Computed values

Ga<sub>2</sub>Te<sub>2</sub>Se [Cc, monoclinic], temperature: 600, bands: hse06, carriers: electrons, doping: 19
functional: strained cells' levels (r2SCAN, without spin-orbit coupling)
electrons' deformation potential: 2.1 eV

ordered Ba<sub>0.75</sub>Sr<sub>0.25</sub>MoO<sub>4</sub> [P-4, tetragonal], temperature: 900, bands: hse06, carriers: electrons, doping: 19
functional: strained cells' levels (r2SCAN, without spin-orbit coupling)
electrons' deformation potential: 0.9 eV

AgCuHgSiTe<sub>4</sub> [I-4, tetragonal]
functional: strained cells' levels (r2SCAN, without spin-orbit coupling)
electrons' deformation potential: 6.4 eV

MgB<sub>4</sub> [Pnma, orthorhombic]
functional: strained cells' levels (r2SCAN, without spin-orbit coupling)
electrons' deformation potential: 1.9 eV

kesterite Cu2ZnGeS4 [I-4, tetragonal]
functional: strained cells' levels (r2SCAN, without spin-orbit coupling)
electrons' deformation potential: 6.7 eV

As<sub>2</sub>Se<sub>3</sub> [Pnma, orthorhombic]
functional: strained cells' levels (r2SCAN, without spin-orbit coupling)
electrons' deformation potential: 2.6 eV

zinc-blende GaSb [F-43m]
functional: strained cells' levels (r2SCAN, without spin-orbit coupling)
electrons' deformation potential: 8.7 eV

CdZn<sub>2</sub>O<sub>3</sub> [Cc, monoclinic]
functional: strained cells' levels (r2SCAN, without spin-orbit coupling)
electrons' deformation potential: 2.6 eV

wurtz-stannite AgCd<sub>2</sub>GaS<sub>4</sub>
functional: strained cells' levels (r2SCAN, without spin-orbit coupling)
electrons' deformation potential: 4.8 eV

CaCu2S2 [P-3m1]
functional: strained cells' levels (r2SCAN, without spin-orbit coupling)
electrons' deformation potential: 5.7 eV

Ag2MgSiSe4 [I-4], temperature: 600, bands: hse06, carriers: electrons, doping: 19
functional: strained cells' levels (r2SCAN, without spin-orbit coupling)
electrons' deformation potential: 4.4 eV

ordered Mg<sub>0.2</sub>Zn<sub>0.8</sub>S [I-4, tetragonal], temperature: 600, bands: hse06, carriers: electrons, doping: 19
functional: strained cells' levels (r2SCAN, without spin-orbit coupling)
electrons' deformation potential: 6.1 eV

CaBi<sub>2</sub>O<sub>4</sub> [C2/m, monoclinic]
functional: strained cells' levels (r2SCAN, without spin-orbit coupling)
electrons' deformation potential: 0.8 eV

CsBi<sub>5</sub>S<sub>8</sub> [C2/m, monoclinic]
functional: strained cells' levels (r2SCAN, without spin-orbit coupling)
electrons' deformation potential: 3.7 eV